zinc peroxide (No. 205), -4.5% biaxial strain in the (001) plane, other dimensions held by r²SCAN → avg. NN distance r$_{NN}$ 1.643 Å, smallest first-neighbour distance of zinc 2.006 Å, largest Zn–ligand distance in the first coordination shell 2.077 Å
brookite titanium dioxide (No. 61), +1.6% uniaxial strain along [001], other dimensions held by r²SCAN → avg. NN distance r$_{NN}$ 1.881 Å, smallest first-neighbour distance of oxygen 1.860 Å, largest O–ligand distance in the first coordination shell 2.092 Å